{"compound": "Pd2B", "space_group": "#58", "method": "r²SCAN-L", "energy of formation [eV per atom]": -0.23}